Computed values

compound; space group; system; method; remark; E_form [eV]
W₂B₃; Imm2, #44; neutral tungsten-site vacancy (10-fold site), in the boron-rich limit, using a cell of 25 atoms; rev-vdW-DF2; doubtful: it includes the strain energy of another functional's geometry; 1.40
Al₃Ru₄B₂; P4/mmm, #123; neutral aluminum-site vacancy (next to 8 Ru), relative to the pure elements, supercell of 36 atoms; N12; doubtful: it includes the strain energy of another functional's geometry; 3.65
ScPtNiSn; F-43m; neutral Sn-on-Pt antisite, 32-atom cell, from the pure elements; BEEF-vdW; doubtful: it includes the strain energy of another functional's geometry; 3.27
Sn₂InAg₅Au₄; P3m1, #156; neutral gold-site vacancy (site 1 of 4), relative to the pure elements, supercell of 48 atoms; MS-PBEl; doubtful: it includes the strain energy of another functional's geometry; 0.71
ordered TaW₂.₅Mo₀.₅; Pbam, #55; neutral tungsten-site vacancy (site 1 of 3), relative to the pure elements, supercell of 32 atoms; MACE-MPA-0 (machine-learned potential); -; 3.36
Al₄Ti₂Y; I4/mmm, #139; neutral nitrogen interstitial, relative to the pure elements, supercell of 28 atoms; HSE06; doubtful: it includes the strain energy of another functional's geometry; -1.78
V15Rh; Pm-3m; neutral Rh-on-V antisite (site 2 of 4), 32-atom cell, Rh-rich; PBEsol; -; -1.71
CuAuBa₂; Pmc2₁, #26; neutral barium-site vacancy (next to 4 Au and 3 Cu), relative to the pure elements, supercell of 32 atoms; r2SCAN+SOC; doubtful: it includes the strain energy of another functional's geometry; 1.71
NiCo₃Ge₈; C2, #5; neutral germanium-site vacancy (site 2 of 4), relative to the pure elements, supercell of 36 atoms; LDA; doubtful: it includes the strain energy of another functional's geometry; 2.02
Ir₄YSr; F4̄3m, #216; neutral iridium-on-yttrium antisite, relative to the pure elements, supercell of 24 atoms; vdW-DF3-opt1; -; 4.86
Pb₃MgS₄; C2/m, #12; neutral lead-site vacancy (site 3 of 3), relative to the pure elements, supercell of 48 atoms; PET-OMat-S (machine-learned potential); -; 1.49
Al₄PtRh₃; P4/mmm, #123; neutral rhodium-on-aluminum antisite (next to 8 Rh), relative to the pure elements, supercell of 32 atoms; r2SCAN; -; 3.06
ordered In₀.₈₇₅Ga₀.₁₂₅P₀.₅As₀.₅; Pmm2, #25; neutral oxygen interstitial, relative to the pure elements, supercell of 32 atoms; PBEsol; -; -1.42
ZrNiSi; Pnma; neutral Zr-on-Ni antisite, 24-atom cell, from the pure elements; PBEsol; -; 2.57
In₄AuIrSr₂; Amm2, #38; neutral gold-site vacancy, relative to the pure elements, supercell of 32 atoms; vdW-DF-cx; doubtful: it includes the strain energy of another functional's geometry; 1.53
YMn2Ge2; I4/mmm; neutral Ge vacancy, 25-atom cell, from the pure elements; optB88-vdW; doubtful: it includes the strain energy of another functional's geometry; 3.09
Ge5Si; C2; neutral Si vacancy, 48-atom cell, Si-rich; HSE06; doubtful: it includes the strain energy of another functional's geometry; 2.21
MnAg₂Cl₅; P1, #1; neutral manganese-on-silver antisite (4-fold site), relative to the pure elements, supercell of 32 atoms; PBEsol; -; -1.02
NbHf₄C₂N₃; I4mm, #107; neutral niobium-site vacancy, relative to the pure elements, supercell of 50 atoms; PBEsol; doubtful; 4.69
InCu₂Ca₅; Fmmm, #69; neutral indium-site vacancy, relative to the pure elements, supercell of 32 atoms; r2SCAN; -; 2.02
Pd₄MgSr₂Sb₃; P4̄m2, #115; neutral palladium-site vacancy (site 1 of 3), relative to the pure elements, supercell of 30 atoms; OFR2; doubtful: it includes the strain energy of another functional's geometry; 1.12
Cu₆Pd₆Ca; C2/m, #12; neutral palladium-site vacancy (site 1 of 3), relative to the pure elements, supercell of 26 atoms; PBEsol; -; 1.49
ordered Hf₀.₂Ti₀.₈S₂; P3̄m1, #164; neutral native titanium interstitial, relative to the pure elements, supercell of 60 atoms; rev-vdW-DF2; doubtful: it includes the strain energy of another functional's geometry; -2.41
NbAlSrO₅; C2/c, #15; neutral native strontium interstitial, relative to the pure elements, supercell of 32 atoms; PBEsol; -; 0.95